Simulation summary

## α-gallium nitride, Sc_Ga–N_i center, charge 0, spin 1/2, about C1 symmetry, nucleus: N with 1 N at 1.34 Å, 1 Ga at 1.84 Å and 1 Sc at 2.01 Å, part of the defect and with the most spin
r2SCAN on HSE06 geometries results
¹⁴N NQCC: -4.10 MHz
∫(ρ↑ − ρ↓) dV over the atom's Voronoi cell: 0.595 electrons

## bilayer of ZrSSe (Se-Zr-S from the bottom) on ZrSSe (S-Zr-Se from the bottom) in AbC AbC stacking, stacking notation starts at the bottom, capitals mark anions
optB86b-vdW results
remark: not checked against measurements
VBM energy with the top-side vacuum level set to zero: -5.926 eV
conduction band edge Ec relative to the vacuum level on the upper side: -5.350 eV

## amorphous In-Ga mixed oxide with a molar In-to-Ga ratio of 3:1, O atom (bonded to 3 In and 1 Ga; 2.37 Å from the defect) at interstitial H (charge +1; as a hydroxyl; nearest metals In at 2.4 Å, In at 2.6 Å, Ga at 2.8 Å, In at 2.8 Å and In at 3.0 Å)
DFT-r2SCAN results
remark: such values missed their lab check; a learned potential made the glass; includes a lasting rearrangement of the glass
C_Q(¹⁷O): 3.08 MHz
electric field gradient asymmetry parameter: 0.48

## F on Se's site in free-standing monolayer GeSe (puckered)
r2SCAN+rVV10+SOC results
remark: the same atoms are lower as another defect; an unsure charge correction; such values missed their lab check
charge-state transition level (−/2−) referenced to the VBM: 1.95 eV
charge-state transition level (−/2−) under the CBM: -0.38 eV
(-1/-2) charge transition level relative to the vacuum level: -3.02 eV

## elementary step N2O* → NO* + N* on O-covered Ru(0001) with 9.8 preadsorbed O atoms per nm², simulation cell of 1.02 nm² in the surface plane
rev-vdW-DF2 results
remark: this method missed its lab check on clean surfaces' barriers; the barrier may be too high, as the path starts above the reactants' lowest state
barrier height from the adsorbed reactant to the transition state: 0.88 eV
reverse barrier height, Eb,rev, from products at infinite separation on the surface: 1.82 eV
apparent activation energy relative to the gas-phase reactant: 0.17 eV
ΔETS relative to the clean surface (gas-phase reference for both): 1.34 eV

## θ-copper dialuminide [I4/mcm], point defect Y_Cu
DFT-PBEsol results
remark: it may have changed its form; not checked against measurements
formation energy shift under -2% in-plane biaxial strain on (001): 210 meV

## amorphous SiO2 with 4.1 OH groups per square nanometer, reaction O-H* + O-POCl2* → (O)2POCl* + HCl (later ligand exchange; following O-H* + POCl3 → O-POCl2* + HCl; the grafted P is bonded to one O of the surface), 1.45 nm² slab cell
rev-vdW-DF2//r2SCAN+rVV10 results
remark: not checked against measurements; one patch of a glass that a learned potential made
reaction energy ΔEr to the isolated products: 0.31 eV
E_rxn to the isolated products, best site sampled: 0.22 eV
energy change of reaction up to the adsorbed products: 0.08 eV
energy of desorption of the gaseous product: 0.23 eV

## polar orthorhombic (Pca21) ZrO2, (101) film at +1% biaxial strain, uniform polarization reversal with oxygen crossing the cation planes, through Pbcm
r2SCAN+rVV10 results
VTS per cation: 33.78 Å3
calculated Eg (at the transition state): 4.49 eV

## gas-phase abstraction Ir(EtCp)(CO)2 + Cl → Ir(cyclo[C(CH2CH2)CHCHCHCH])(CO)2 + HCl
ωB97X-D3(BJ) results
ΔS_rxn at 298 K and 1 bar: 29.8 J/(mol K)
ΣZPE(products) − ΣZPE(reactants): -21.9 kJ/mol

## cubic purple plague [Fm-3m], Ga diffusion by exchange with a vacancy, replacing aluminum, with an aluminum-site vacancy as its partner
DFT-r2SCAN results
remark: not checked against measurements
solute–vacancy binding energy (positive = attractive): 0.09 eV

## cubic copper [Fm-3m], Rh-N pair (Rh on Cu's site and interstitial N), supercell of 108 sites, pair distance 4.07 Å, 1 shared host neighbour, N with 6 neighbouring Cu
DFT-r2SCAN results
remark: not checked against measurements
binding energy Eb (positive values indicate an attractive interaction): 0.004 eV

## beta-Ga2O3 [C2/m], Mg on Ga's site next to Mg on Ga's site, charge 0, spin 1, on the Ga site with 4 O at a mean 1.84 Å and the Ga site with 6 O at a mean 2.00 Å, about C1 symmetry, nucleus: O with 3 Ga at 1.86 to 2.00 Å, 2.48 Å from the atom with the most spin
DFT-HSE06 results
¹⁷O A_iso: -18.3 MHz
axial component of the ¹⁷O hyperfine tensor, (A∥ − A_iso)/2: -13.1 MHz
¹⁷O CQ: 2.97 MHz
asymmetry parameter η: 0.05
∫(ρ↑ − ρ↓) dV over the atom's Voronoi cell: 0.150 electrons
s-projected spin magnetization within the atom's PAW sphere: 0.006 electrons